tantalum disilicide [P6222, No. 180] by PBEsol + non-self-consistent spin-orbit coupling on rescaled r²SCAN geometries (remark: not checked against measurements) => bulk ballistic conductance per area at 300 K (along [11-2-3]) 0.378 ×10¹⁵ S/m²
Pd2Al3 [P-3m1, No. 164] by RPBE on rescaled r²SCAN geometries (remark: not checked against measurements) => bulk ballistic conductance per area at 300 K (along [11-20]) 0.546 ×10¹⁵ S/m²